Compound & Space group & Method & Remark & Result \\
\hline
Ba2Sr2Zn & P4/mmm & GGA-PBEsol & - & bulk modulus B 15 GPa \\
ordered CoAlSi0.5Ge0.5 & Imma & rev-vdW-DF2 & - & formation enthalpy -0.41 eV per atom \\
HfCuZn & Immm & HSE & doubtful: it includes the strain energy of another functional's geometry & formation enthalpy -0.11 eV per atom \\
BaYAgSSe2 & Cmcm & HSE & - & calculated band gap E_g 2.24 eV \\